Computed values

With r2SCAN+rVV10, we obtain for a free-standing (110) film of 5 cation layers cut from polar orthorhombic (Pmn21) HfO2 (indexed on a 3.4 × 5.1 × 3.8 Å cell, with 4 H2O taken up on each face per 47 Å² cell) (remark: not checked against measurements) a mean cation q_Bader (cation layer 1 from the surface, two-face average) of 2.67 e, a mean cation q_Bader (cation layer 2 from the surface, two-face average) of 2.66 e and a mean cation q_Bader (cation layer 3 from the surface, two-face average) of 2.66 e. Calculations on a free-standing (111) slab of nonpolar orthorhombic (Pbcn) ZrO2 with 5 cation layers (Miller indices referred to a 5.0 × 5.6 × 5.2 Å cell, 2 H2O adsorbed per 48 Å² surface cell on each side) with r2SCAN+rVV10 (remark: not checked against measurements; the Pbcn crystal isn't quite a minimum; it may have no barrier to the lower form; only metastable) yield a mean cation q_Bader (cation layer 1 from the surface, two-face average) of 2.67 e, a mean cation q_Bader (cation layer 2 from the surface, two-face average) of 2.69 e and a mean cation q_Bader (cation layer 3 from the surface, two-face average) of 2.69 e. With r2SCAN+rVV10, we obtain for an antipolar o-Hf0.5Zr0.5O2 (010) film (Pbca, freestanding, 6 cation layers thick) (Miller indices referred to a 10.0 × 5.2 × 5.1 Å cell, alternating Hf and Zr planes, under -3% biaxial strain, clean surfaces) (remark: not checked against measurements) a mean cation q_Bader (cation layer 1 from the surface, two-face average) of 2.58 e, a mean cation q_Bader (cation layer 2 from the surface, two-face average) of 2.65 e and a mean cation q_Bader (cation layer 3 from the surface, two-face average) of 2.66 e.